Formula	Case	Functional	Remark	²⁹Si A-tensor principal component of least magnitude [MHz]	Median-magnitude eigenvalue of A(²⁹Si) [MHz]	²⁹Si HF tensor principal value Aii (largest in magnitude) [MHz]
c-Si	defect pair of a substitutional indium dopant and interstitial iron, charge +1, spin 2, about Cs symmetry, nucleus: Si with 4 Si at 2.36 to 2.41 Å and 1 Fe at 2.83 Å, 2.83 Å from the atom with the most spin	DFT-HSE06	the isotropic part lacks core polarization	-4.54	-6.08	-6.54